r2SCAN run on La2Zn2SbAsO2 (P4mm) finished: average phonon frequency of the La atoms = 127 1/cm, average phonon frequency of the Zn atoms = 125 1/cm, average phonon frequency of the Sb atoms = 113 1/cm, average phonon frequency of the As atoms = 139 1/cm, average phonon frequency of the O atoms = 352 1/cm
r2SCAN run on SmMoO4Cl (C2/m) finished: frequency of the highest polar LO mode = 997 1/cm